Simulation summary

r2SCAN+rVV10 run on Mg4Se3S (space group R3m) finished: incompressibility = 53 GPa
r2SCAN run on Ta3B2 (space group P4/mbm), dilute Fe impurity finished: enthalpy of solution of Fe = 0.54 eV, Fe dissolution enthalpy under solute-saturated conditions = 0.58 eV, change in supercell volume due to one Fe atom = -5.7 Å³
r2SCAN run on ScSbO4 (space group P2/c) finished: rigidity modulus = 90 GPa, elastic modulus (E) = 232 GPa
r2SCAN run on Mg6AgIn3 (space group P21/m), (10-2) surface finished: electron work function = 3.82 eV
the study of a defect (r2SCAN+rVV10, against HSE06's band edges) run on Bi4GeSe7 (space group P-3m1), chlorine in an interstitial position finished: E_form (mid-gap Fermi level, growth conditions favoring the defect) = 2.09 eV, midgap interstitial formation energy E_form relative to the elemental phase = 0.52 eV
r2SCANh run on Sc3AlO6 (space group R-3) finished: calculated band gap = 5.96 eV
r2SCAN+rVV10 run on (111) Pt2CdSb surface (space group Fm-3m) finished: electron work function = 4.81 eV
HSE06 run on CaZnOS (space group P63mc) finished: calculated band gap = 4.04 eV; vs measured: band gap 3.7 eV (hexagonal)
r2SCAN+rVV10 run on (110) In2AlAs3 surface (space group I-4m2) finished: surface energy = 0.97 J m⁻²
HSE06 with spin-orbit coupling where it matters, over all directions run on La4AgO7 (space group P-1), carriers: electrons (remark: without spin-orbit coupling) finished: effective mass of electrons = 1.55 m₀
r2SCAN run on K4Zr5O12 (space group P-3m1) finished: crystal density = 4.34 g/cc, decomposition energy ΔEd (compound minus competing phases) = -27 meV per atom, energy of cohesion = 6.33 eV/atom
r2SCAN run on (001) BaLa4Ag5 surface (space group P4/mmm) finished: surface energy = 0.63 J m⁻²
r2SCAN run on (10-10) TaRu5 surface (space group P-62m) finished: surface energy = 3.06 J m⁻²
r2SCAN run on Zr2V2C3 (space group C2/m), dilute B solute finished: E_sol(B_C) = -0.48 eV, heat of solution of boron on the carbon sublattice at the solubility limit = 1.19 eV, misfit volume of substitutional boron on the carbon sublattice = 2.1 Å³
r2SCAN run on KMnF4 (space group P21/c) (remark: the magnetic order is undecided) finished: net spin moment = 0.67 μB per atom
r2SCAN+rVV10 run on BaBr4 (space group P-1) finished: crystal density = 4.62 g/cc, decomposition energy ΔEd (compound minus competing phases) = 25 meV per atom, energy of cohesion = 3.14 eV/atom
r2SCAN run on marcasite LiO2 (space group Pnnm), neutral lithium monovacancy finished: net magnetic moment of the vacancy supercell relative to the pristine supercell = 0.73 μB
revTPSS run on Ba2ZnGa (space group P21/m) finished: crystal density = 5.10 g/cc, D(EF) = 0.81 per eV per atom
G0W0 with spin-orbit coupling run on YWN3 (space group C2/c) finished: calculated band gap = 3.47 eV
r2SCAN run on CaPdIn (space group Pnma) finished: rigidity modulus = 25 GPa, elastic modulus (E) = 66 GPa
r2SCAN+rVV10 run on GaAlP2 (space group P-4m2) finished: net spin moment = 0.00 μB per atom
r2SCAN run on ZrPd5Te (space group P4/mmm) finished: volume = 17.9 Å^3/atom
r2SCAN+rVV10 run on HgIn2Te (space group R-3m) finished: incompressibility = 36 GPa
r2SCAN run on ZrMoAl (space group Amm2) (remark: 38% if the elements aren't told apart) finished: Wulff area fraction of the main facet family = 24.7 %